Simulation summary

Calculations on tetragonal Au₂HgPbTe₄ [I-42m, no. 121] with vdW-DF yield a min. optical phonon freq. at Γ (imag. as negative) of 21.95 cm^-1.